Simulation summary

Q: What does r2SCAN+rVV10 give for C9H9ClN2O2 (P-1)?
A: The ΔHf is -0.19 eV atom⁻¹.

Task: estimate the DFT (r2SCAN) result for Cu3PtSr2Ge4 (P-4m2).
Answer: spectral width of the hyperbolic regime 0.00 eV and avg. Im ε_inter for λ from 800 to 2500 nm 33